{"formula": "K2SnZrSe4", "sg": "P2/m, No. 10", "case": "In(Zr), on 1 of 4 sublattice sites", "xc": "PBEsol", "remark": "doubtful", "ΔE_sub [eV]": 2.69}
{"formula": "paramelaconite (Cu4O3)", "case": "Cr(Cu) (2-fold site), on 1 of 16 sublattice sites", "xc": "PBEsol", "remark": "doubtful: it relaxed to a cell whose proportions differ from the given one's by over 8%", "ΔE_sub [eV]": -0.03}
{"formula": "Nb6Zn7", "sg": "R-3m, No. 166", "case": "Zr(Nb) (15-fold site), on 1 of 24 sublattice sites", "xc": "HSE06", "ΔE_sub [eV]": -0.15}
{"formula": "CaAg3Ga2", "sg": "P6/mmm", "case": "Si substituting for Ga, 1 in 12", "xc": "PBEsol", "ΔE_sub [eV]": 0.43}
{"formula": "Nb2C", "sg": "P-3m1, No. 164", "case": "Al(Nb), on 1 of 18 sublattice sites", "xc": "r²SCAN", "ΔE_sub [eV]": 1.25}
{"formula": "LaZn2Al2", "sg": "I4/mmm, No. 139", "case": "Ga(Al), on 1 of 10 sublattice sites", "xc": "r²SCAN", "ΔE_sub [eV]": -0.09}
{"formula": "In3Al3N2As4", "sg": "P3m1, No. 156", "case": "Ge(As) (site 3 of 4), on 1 of 12 sublattice sites", "xc": "HSE06", "remark": "doubtful: it includes the strain energy of another functional's geometry", "ΔE_sub [eV]": 2.24}
{"formula": "Y8Sb3Te4S", "sg": "R-3m, No. 166", "case": "W(Sb), on 1 of 6 sublattice sites", "xc": "HSE06", "ΔE_sub [eV]": 6.02}